First-principles data

WMnRuGa (space group F-43m) / r2SCAN / Re ε$_r$ at 633 nm wavelength 38 / imaginary part of the dielectric constant at a wavelength of 633 nm 34
orthorhombic InPd$_2$Y$_6$ (space group No. 71) / r2SCAN / optical absorption per unit volume of a small spherical particle in water between 400 and 700 nm 23 μm²/μm³ / optical absorption per unit volume of a small spherical particle in water between 700 and 1350 nm 5.5 μm²/μm³
BaBeCl4 (space group P21/m) / r²SCAN+rVV10 / conduction-band effective mass 2.00 m_0
Ag4SnBi (space group F-43m) / r2SCAN / shear modulus 18.6 GPa / Young's modulus 51.7 GPa / ν 0.39 / D$_{calc}$ 9.95 g/cm^3 / hydrostatic bulk modulus 77.7 GPa / A^U 0.66
tetragonal AgF$_4$Y (space group No. 109) / r2SCAN / r2SCAN band gap without spin-orbit coupling 2.78 eV
Cs3InSb2 (space group Ibam) / r²SCAN+rVV10 / d$_{NN}$(In–Sb) 2.93 Å / d$_{NN}$(Cs–Sb) 3.75 Å
monoclinic Ga$_2$Si$_5$Y$_4$ (space group No. 10) / r2SCAN / Y 4d orbital occupancy per atom 2.2 / centroid of the occupied Y 4d PDOS (E$_F$ = 0) -2.46 eV / Ga 4s orbital occupancy per atom 1.0 / centroid of the occupied Ga 4s PDOS (E$_F$ = 0) -7.69 eV / Ga 4p orbital occupancy per atom 2.3 / centroid of the occupied Ga 4p PDOS (E$_F$ = 0) -3.45 eV
triclinic As$_2$CaO$_7$Sr (space group No. 2) / r²SCAN shifted to the HSE06 gap / RI at 589 nm (50° from the c axis) 1.74 / RI at 589 nm (43° from the c axis) 1.74 / refractive index at 589 nm in a direction 29° from the a axis 1.75